formula & case & functional & remark & work function with the adsorbate [eV] \\
\hline
bare Ir(111) & intact adsorbed PCl3, coverage 0.98 per nm² & r²SCAN on r²SCAN+rVV10 geometries & at best metastable, as a reacted form is lower & 5.14 \\